First-principles data

## In3Ni2(10-10) slab (P-3m1), 3.8 Å film
DFT (PBEsol) results
work function φ: 4.27 eV

## InAl3PAs2Sb (Pmm2)
DFT (PBE) results
mean bond length at the Al site for 4-fold coordination: 2.537 angstrom

## Be2Al3GaO8 (Pm)
DFT (PBE) results
polycrystalline longitudinal sound velocity: 8.518 km s⁻¹
transverse acoustic velocity vT in polycrystalline form: 4.353 km s⁻¹
Debye temperature (elastic): 656.0 K

## Co(111) slab (Fd-3m), 9.4 Å film
r²SCAN+rVV10 results
remark: doubtful: it includes the strain energy of another functional's geometry
γ_surf: 3.01 J/m2
expt.: Co (Fm-3m): mean surface energy = 1.95 J/m² (solid-vapour, near melting point)

## KNi2Se2 (I4/mmm), neutral Ni-on-Se antisite, 25-atom cell
DFT (r2SCAN) results
remark: doubtful: the cells may be in different spin or electronic states, so their differences needn't come from the stated change
mean density of states in a window of roughly ±0.4 eV centred on EF: 0.730 states/eV per atom
electron spin polarization in an energy window around EF: -15.43 %
net magnetic moment of the simulation cell (spin only): 9.476 Bohr magnetons
max. atomic spin moment ms: 0.917 Bohr magnetons

## Al4TeSe2S (P3m1), As-for-Se substitution (As_Se) (site 2 of 2), 1 in 8
PBE+D3(BJ) results
remark: doubtful: the moment doesn't fit the electron count, so bands are partly filled on this k-mesh
net magnetic moment of the simulation cell (spin only): 0.557 Bohr magnetons
max. atomic spin moment ms: 0.062 Bohr magnetons

## WVS2Se2 (P3m1), neutral Se-on-W antisite, 24-atom cell, from the pure elements
PET-OMat-S (machine-learned potential) results
remark: doubtful: it includes the strain energy of another functional's geometry
E_form: 5.28 eV

## GeO2(001) slab (Pa-3), 7.1 Å film
PBEsol+D3 results
remark: doubtful: it includes the strain energy of another functional's geometry
γ_surf: 1.81 J/m2